First-principles data

Q: What does PET-MAD-S 1.6+D3(BJ) (machine-learned potential) give for triclinic HgI₂Br (space group P1)?
A: The energy of formation is -0.57 eV/atom.

Task: estimate the PET-OMAD-S (machine-learned potential) result for trigonal GaB₂NAs₂ (space group P3m1).
Answer: energy of formation -0.21 eV/atom

Q: What does optPBE-vdW give for orthorhombic BaN₆ (space group Fddd)?
A: The energy of formation is -0.29 eV/atom.
Experiment gives BaN6 (P21/m) a formation enthalpy of -0.033 eV/atom (298.15 K).

Task: estimate the TM result for rhombohedral Ba₂GaAl (space group R3m).
Answer: energy of formation -0.29 eV/atom

Task: estimate the HSE06 hybrid DFT result for cubic Y₂Sc₆C (space group Fm-3m) (remark: doubtful: it includes the strain energy of another functional's geometry).
Answer: energy of formation -0.05 eV/atom

Q: What does vdW-DF3-opt2 give for tetragonal Ru₂Rh₃Al₅ (space group P4/mmm) (remark: doubtful: it includes the strain energy of another functional's geometry)?
A: The energy of formation is -0.93 eV/atom.

Q: What does r2SCAN meta-GGA give for tetragonal Mg₄AuGa (space group I422)?
A: The energy of formation is -0.29 eV/atom.

Task: estimate the DFT-LDA result for AgPdP (space group F-43m).
Answer: energy of formation -0.08 eV/atom